Formula & Symmetry & System & Theory & Result & expt. \\
\hline
SbO$_5$P & No. 15 & - & DFT (r2SCAN) & formation energy from the elements -1.94 eV per atom & - \\
Sr3Ca3Ru4O14 & P1 & - & r2SCAN, with independent particles & film k at 193 nm 1.17; optical constant n of the film at a wavelength of 193 nm 2.05; thickness needed to block 193 nm light to OD 3 90 nm & - \\
alpha-molybdenum disilicide & - & - & isotropic Eliashberg theory in r2SCAN & isotropic Eliashberg T$_c$ 0.0 K & - \\
germanium disulfide (GeS$_2$) & No. 43 & - & DFT (r2SCAN) & density 2.82 g/cm3; decomposition energy ΔE$_d$ (compound minus competing phases) -119 meV per atom; cohesive energy (E$_{coh}$) 3.66 eV per atom & density = 2.942 g/cm³ (orthorhombic, 287 K); GeS2 (phase not stated): cohesive energy = 3.63 eV per atom (heats of formation) \\
La$_4$P$_3$Se & No. 65 & - & DFT (r2SCAN) & r2SCAN resistivity of a square wire of width 8 nm at 300 K, including any spin-orbit correction 49.9 μΩ cm; r2SCAN Drude scattering time τ of electrons at 300 K, including any SOC correction 19.2 fs; Ziman resistivity ρ$_e$-ph at T = 77 K (r²SCAN plus SOC correction, if any) 3.17 μΩ cm; plasma frequency ω$_p$ (r²SCAN, with any spin-orbit correction) 3.33 eV; r2SCAN phonon-limited temperature coefficient of resistivity α at 300 K with any correction for spin-orbit coupling 0.371 % per K; resistivity anisotropy ρ$_{max}$/ρ$_{min}$ 1.08 & - \\
Fe$_9$LaSi$_4$ & No. 140 & - & DFT (r2SCAN) & net spin moment 1.55 μ_B/atom & - \\
InAgTeSe & No. 24 & temperature: 300, bands: hse06, carriers: electrons, doping: 19 & strained cells' levels (r2SCAN, without spin-orbit coupling) & CBM deformation potential E$_{def}$ 4.5 eV & - \\
TlSc$_2$S & No. 166 & - & DFT (r2SCAN) & density 6.45 g/cm3; decomposition energy ΔE$_d$ (compound minus competing phases) 6 meV per atom; cohesive energy (E$_{coh}$) 4.54 eV per atom; N(E$_F$) 0.49 per eV per atom & - \\